Computed values

Compound & Case & Method & Remark & Quadrupole coupling C_Q of ¹¹⁵In [MHz] \\
\hline
amorphous InGaZnO$_{4}$ & In atom (bonded to 5 O at 2.08 to 2.31 Å), pristine structure from quench run 1 & r2SCAN with semicore states & such values missed their lab check, which had only other elements; a learned potential made the glass & -280 \\